{"compound": "additional tin atom in the amorphous Ta50Si20N30 matrix", "system": "largest interstitial voids as initial sites, relaxed, arithmetic mean over sites", "method": "RPBE on r2SCAN geometries", "remark": "not checked against measurements; a learned potential made the glass", "solution energy relative to bulk Sn [eV]": 1.78}
{"compound": "additional aluminum atom in the amorphous HfSiO4 matrix", "system": "defect charge +3, E_F at mid-gap, mean over cells (lowest-energy site in each)", "method": "r2SCAN+rVV10 on r2SCAN geometries", "remark": "not checked against measurements; a learned potential made the glass", "solution energy relative to bulk Al [eV]": -2.62, "solution energy relative to a free Al atom [eV]": -6.36}